lutetium yttrium gallium nitride (Lu3Y2GaN6) (P-6m2) by r²SCAN (remark: doubtful) => electron effective mass m* 0.36 m_0
lead zinc mercury sulfide (PbZnHg2S4) (I-42m) by r²SCAN => electron effective mass m* 0.32 m_0
BaFeO6SrTa (F-43m) by LDA+U (remark: not the ground state) => electron effective mass m* 0.61 m_0
Hg2Mg2S3Se (R3m) by r²SCAN => electron effective mass m* 0.12 m_0
Ag2Al2SSe3 (C2) by PBEsol => electron effective mass m* 0.15 m_0
K2PtS2 (Cmc21) by rev-vdW-DF2 => electron effective mass m* 0.74 m_0
Ga6N5P (P31m) by PBEsol => electron effective mass m* 0.15 m_0
Al4Se3S3 (Cm) by PBEsol+D3 (remark: doubtful) => electron effective mass m* 0.40 m_0
AlGaPSb (Pmc21) by PBEsol+D3(BJ) => electron effective mass m* 0.16 m_0
Ba2Sb2O5 (P21/c) by PBEsol => electron effective mass m* 0.53 m_0
BaSr2ZnSi2O8 (P-3m1) by r2SCAN+rVV10 => electron effective mass m* 0.40 m_0
cesium scandium selenide (CsScSe2) (C2/c) by r2SCAN+D3(BJ)-ATM => electron effective mass m* 1.54 m_0
cesium strontium gallium chloride (CsSrGaCl6) (P312) by PBEsol+D3(BJ) => electron effective mass m* 0.83 m_0
HgPb3Se2Te2 (P3m1) by HSE12 => electron effective mass m* 0.16 m_0
Ge4S2SnTe3 (Cm) by optB86b-vdW => electron effective mass m* 0.14 m_0
CdHg5S4Se2 (P1) by r2SCAN+D3(BJ) => electron effective mass m* 0.45 m_0
As3Ge2PZn2 (C2) by r²SCAN => electron effective mass m* 0.06 m_0
Ca4H3F5 (P-43m) by r²SCAN (remark: doubtful) => electron effective mass m* 4.19 m_0
chromium aluminum hydride (CrAlH6) (R-3) by mBJ => electron effective mass m* 0.93 m_0
Cs3FO4Te (P-43m) by PBEsol => electron effective mass m* 0.73 m_0
MgIn2S4 (magnesium indium sulfide) (P-42m) by LMBJ => electron effective mass m* 0.31 m_0
rubidium sodium hafnium sulfide (Rb2Na2HfS4) (C222) by HLE17 => electron effective mass m* 1.92 m_0
AgIn2S2Sb (I-4m2) by TASK => electron effective mass m* 0.08 m_0
CaCs2STe (Ima2) by r²SCAN => electron effective mass m* 0.34 m_0
Al3AsInPSb2 (Cm) by r²SCAN => electron effective mass m* 0.14 m_0
gold cobalt sulfide (AuCoS2) (R-3m) by r²SCAN (remark: doubtful) => electron effective mass m* 0.51 m_0
BrCaCl5Li2Mg (P1) by r2SCAN+D3(BJ) (remark: doubtful) => electron effective mass m* 1.24 m_0
beryllium zinc bromide (BeZnBr4) (I222) by LDA => electron effective mass m* 0.52 m_0
Ga2Al3Sb3As2 (Imm2) by HSE06 => electron effective mass m* 0.12 m_0
Mg3CdO4 (Pmm2) by rSCAN => electron effective mass m* 0.32 m_0
RbAlO2 (rubidium aluminate) (I-42d) by LDA => electron effective mass m* 0.37 m_0
zinc gallium tin nitride (ZnGa2SnN4) (I-4) by TM => electron effective mass m* 0.09 m_0